Calculated properties

## near-interface H interstitial in Si4O5N2/Si(001), 1.9 Å from interface 2 in a-Si4O5N2, bonded to 1 N for q = +1 and to 1 Si for q = -1
r²SCAN results
remark: one site in one model; one charge is only metastable; the same calculation in HSE06 missed its lab check
transition level above valence band of Si (+1/0): 1.07 eV

## interstitial F in a stack of amorphous HfO2 and amorphous SiO2 between TiN(001) electrodes with 1.7 more O per nm², 1.8 Å from the electrode's outer plane at interface 1 (with the amorphous HfO2), 8.6×10¹³ per cm²
r²SCAN results
remark: one site in one model; includes a wider rearrangement of the stack; only its sign was checked against measurements
shift of the electron barrier (positive if the effective work function rises): -0.17 eV

## pristine TiN(100), reaction Mo(PhEt)2 → C16H19Mo* + H* (by C-H scission, on the surface's metal atoms; Mo(PhEt)2 = bis(ethylbenzene)molybdenum) at a full inhibitor layer of acetylacetone (enol) (bound by Hacac → C5H7O2* + ½ H2; 3.4 per nm²), less one molecule per cell,, cell footprint 1.78 nm², gas pressure set to 10 Pa
transition-state theory on rev-vdW-DF2//r²SCAN+rVV10 results
remark: not checked against measurements; a product has no bond to the surface, and might desorb; its electronic state is in doubt; with estimated vibrations
log10 of the reverse rate constant in s⁻¹ (250 °C): 7.1

## PtAl (No. 198), free-standing 1.46 nm thick (100) film, slab of 12 atomic layers ending in Al/Pt on each side, both truncated 0.92 Å above the next Al/Pt plane, 300 K, current flow along the in-plane <100> axis of higher conductance
PBEsol + non-self-consistent spin-orbit coupling on rescaled r²SCAN geometries results
remark: not checked against measurements
ballistic conductance per width (Fermi level shifted by -0.2 eV): 4.44 G₀/nm
ballistic conductance per width (Fermi level shifted by -0.1 eV): 4.90 G₀/nm
ballistic conductance per width (Fermi level shifted by +0.1 eV): 4.96 G₀/nm
ballistic conductance per width (Fermi level shifted by +0.2 eV): 5.70 G₀/nm

## amorphous In-Ga oxide (In:Ga = 1:5), O atom (bonded to 1 In and 2 Ga; 2.53 Å from the defect) at an O vacancy holding one H (charge -1; as H on metal; the missing O was bonded to 1 In and 3 Ga; nearest metals Ga at 1.5 Å, Ga at 2.1 Å, Ga at 2.1 Å, In at 2.3 Å and In at 3.5 Å)
HSE06 on r²SCAN geometries results
remark: such values missed their lab check; a learned potential made the glass; metals trap two of the electrons, and in HSE06 such forms are almost never as stable as charge +1
quadrupole coupling C_Q of ¹⁷O: 4.78 MHz

## gas-phase dissociative ionization e⁻ + nHexNH2 → CH3CH2CH2CH2CH2CH2⁺ (rearranged) + NH2 + 2 e⁻, parent molecule: hexylamine
ωB97M-V//ωB97X-D3(BJ) results
thermochemical threshold energy at 0 K: 10.39 eV

## AlB2-type vanadium diboride, J ⟂ [-12-10] within the (10-10) surface plane, single crystal, Fuchs-Sondheimer-type diffuse surfaces with p = 0
r²SCAN + a Boltzmann size-effect model results
remark: not checked against measurements; its bulk resistivity comes from a calculation that missed its lab check
thin-film resistivity at 295 K (5 nm thick): 11.9 μΩ cm
thin-film resistivity at 295 K (10 nm thick): 9.21 μΩ cm
thin-film resistivity at 295 K (20 nm thick): 7.73 μΩ cm

## pseudomorphic Cu on W(100)
RPBE results
remark: the same calculation in r2SCAN+rVV10 missed its lab check on wetting
energy per atom to add monolayer 1 from the unstrained bulk metal (negative if it wets): -0.56 eV
energy per atom to add monolayer 2 from the unstrained bulk metal: -0.25 eV
energy per atom to add monolayer 3 from the unstrained bulk metal: 0.18 eV
change in surface energy from the first monolayer, against the bulk metal: -0.88 J/m²
binding energy per atom of the first monolayer against free atoms (positive if bound): 3.60 eV
energy per atom to bury the first monolayer under the substrate's top layer: 1.67 eV